Computed values

At the r²SCAN level, monoclinic Sr3IrO6 (P2_1/c, monoclinic) shows a shear modulus of 48 GPa and a Young's modulus of 126 GPa.